Computed values

Calculations on cubic Ru2BeSi (space group #225) with r²SCAN yield a volume of 11.5 Å³/atom.
With r²SCAN, we obtain for inverse perovskite Ti3InC a volume of 15.2 Å³/atom.
Calculations on orthorhombic copper germanium sulfide (space group #36) with r²SCAN yield a volume of 18.3 Å³/atom.
With r2SCAN+rVV10, we obtain for orthorhombic CaTe2Br (space group #63) a volume of 29.6 Å³/atom.